First-principles data

SnTeSe (space group No. 156) was studied in r2SCAN+D3(BJ), where its computed energy band gap equals 0.00 eV.

Within vdW-DF, SrAu2 (space group No. 191) is found to have a formation energy per atom of -0.86 eV/atom.

MgErCu2 (space group No. 225) was studied in DFT (PBEsol) (remark: not the ground state; without LO-TO splitting), where its highest Γ-point phonon frequency equals 227 cm^-1.

Within DFT (PBEsol), Ca3GeO5 (space group No. 140) is found to have a K0 of 95 GPa.